First-principles data

Compound; Case; Functional; Remark; EF − EC [eV]
Zn2SnO4 (P4122) with Mo on 12.5% of the Zn sites (3.1×10²¹ cm⁻³); periodic array of neutral dopants, site beside 6 O, at the undoped r2SCAN lattice, no spin-orbit coupling; HSE06 on r²SCAN geometries; "not checked against measurements; the Fermi level is uncertain"; 1.902